crystal & space group & functional & E_f [eV per atom] \\
\hline
Nb2Mo3 & I4/mmm & PET-MAD-S 1.6 (machine-learned potential) & -0.05 \\